Simulation summary

Sc_Al in α-AlF3 (R-3c, no. 167) was studied in r²SCAN (remark: this charge state isn't settled), where its shortest Sc–F separation, defect charge +1 equals 1.89 angstrom and its magnitude of the Sc displacement from its lattice site for defect charge +1 equals 0.29 angstrom.